DFT results

We ran DFT (PBEsol) on a (001) film of PdNi (approximately 9 Å thick, {311} in cubic notation, with copper replacing the outermost palladium) and found that its electron work function is 4.81 eV.
We ran vdW-DF-cx on the (10-10) surface of MgAu4CuAl2 [R-3m] (6.4 Å film) (remark: doubtful: the cells may differ in a second way, such as a distortion that only some of them made, so their differences needn't come from the stated change) and found that its electron work function is 4.31 eV.
We ran r2SCAN meta-GGA on a (010) film of Sc2NiAs (about 9 Å thick (on the ordered crystal's own axes), with Pd for the outermost Ni) and found that its electron work function is 4.03 eV.
When a (100) film of MgHf₂Ni₂ (film thickness ~7 Å, plane indexed on the ordered lattice, Zr replacing the outermost Hf atoms) is calculated with HISS, the electron work function is 3.85 eV.
When the (0001) face of Rh₇Co₂ [P-31m] (t_film = 12.8 Å) is calculated with r2SCAN meta-GGA (remark: not the ground state), the electron work function is 5.02 eV.
When the (10-10) surface of YNi4Ga2Al [R-3m] (3.5 Å film) is calculated with DFT (PBEsol), the electron work function is 3.65 eV.
We ran HSE06 hybrid DFT on the (10-10) surface of CoNi3 [R-3m] (6.4 Å film) (remark: doubtful: the cells may be in different spin or electronic states, so their differences needn't come from the stated change) and found that its electron work function is 4.08 eV.
We ran r2SCAN-L on the (100) face of YNiCuSi₂ [I-4m2] (t_film = 11.8 Å) and found that its electron work function is 4.19 eV.
We ran HSEsol on a (110) film of W2IrRh (about 8 Å thick) and found that its electron work function is 4.86 eV.
When the (110) face of L10 PtHg (t_film = 16.8 Å) is calculated with HSE06 hybrid DFT, the electron work function is 4.65 eV.
We ran r2SCAN+SOC on the (100) face of W₂B₃ [Imm2] (t_film = 12.1 Å) and found that its electron work function is 5.05 eV.
When the (110) face of BaCuSn [C2/m] (t_film = 8.3 Å) is calculated with r2SCAN+SOC, the electron work function is 3.88 eV.
We ran HSE12+SOC on the (100) face of MgLaZn₂In [I-4m2] (t_film = 8.8 Å) and found that its electron work function is 3.57 eV.
We ran SG4 on a chlorine atom occupying a sulfur lattice site (ClS) in a sheet of HfZr₂S₃Se₃ (1/12 substitution) (remark: doubtful) and found that its electron work function is 4.90 eV.
When a (010) film of Co₂Ge₃ (≈10 Å thick, Ge → Al substitution at the outermost Ge sites) is calculated with DFT-LDA, the electron work function is 4.49 eV.
In experiments on Co (fcc, Fm-3m), the work function is 5 eV. When the (111) face of β-Co (t_film = 8.0 Å) is calculated with PBEsol+SOC, the electron work function is 5.13 eV.
We ran HSE12 on a (11-20) film of LaZrPd₂Sb₂ (film thickness ~9 Å, plane indexed on the ordered lattice, Lu replacing the outermost La atoms) and found that its electron work function is 4.15 eV.
When the (001) face of Y₂InN [Cmcm] (t_film = 12.0 Å) is calculated with r2SCAN meta-GGA, the electron work function is 3.02 eV.
We ran r2SCAN meta-GGA on the (001) face of CaCo₄In₆ [I-42m] (t_film = 14.3 Å) and found that its electron work function is 4.47 eV.
We ran HSE06 hybrid DFT on the (010) face of Zr₂Pt₂Ga [C2/c] (t_film = 8.4 Å) and found that its electron work function is 3.68 eV.
We ran DFT (PBEsol) on the (100) face of FrAlGe [P4/nmm] (t_film = 10.8 Å) and found that its electron work function is 2.71 eV.
We ran DFT (PBEsol) on the (100) face of Fe₄Pt₄Ni [I4/mmm] (t_film = 8.1 Å) and found that its electron work function is 4.88 eV.
When the (0001) face of Pt₃Cu₂ [R-3m] (t_film = 10.8 Å) is calculated with N12 (remark: doubtful), the electron work function is 5.49 eV.
We ran DFT (PBEsol) on the (0001) face of Mn₂PtNi₉ [P-3m1] (t_film = 6.1 Å) and found that its electron work function is 5.09 eV.
When a sheet of Hf₄ZrSTe₉ [Cm] (layer count 1) is calculated with DFT-LDA, the electron work function is 4.99 eV.
We ran HSE06 hybrid DFT on the (110) face of ordered Zr₀.₅Ti₀.₅Pd [P4/mmm] (t_film = 13.0 Å) and found that its electron work function is 3.82 eV.
When a (100) film of SrMgAg (film thickness ~9 Å, plane indexed on the ordered lattice, Cu replacing the outermost Ag atoms) is calculated with DFT (PBEsol), the electron work function is 2.99 eV.
We ran r2SCAN meta-GGA on the (100) face of BaFeRhAs₂ [I-4m2] (t_film = 7.9 Å) and found that its electron work function is 3.60 eV.
We ran HSE06 hybrid DFT on the (010) face of TlNi₃O₆ [C2/m] (t_film = 4.2 Å) and found that its electron work function is 6.55 eV.
We ran DFT (PBEsol) on the (010) surface of V2FePt3 [Cmmm] (22.6 Å film) (remark: not the ground state; doubtful) and found that its electron work function is 4.92 eV.
We ran DFT-LDA on the (101) face of ordered Mg₂In₂.₅Ga₀.₅ [P4/mmm] (t_film = 12.8 Å) (remark: doubtful: the cells may differ in a second way, such as a distortion that only some of them made, so their differences needn't come from the stated change) and found that its electron work function is 3.91 eV.
When the (110) face of LaYAgZn [P4mm] (t_film = 5.1 Å) is calculated with EV93, the electron work function is 2.56 eV.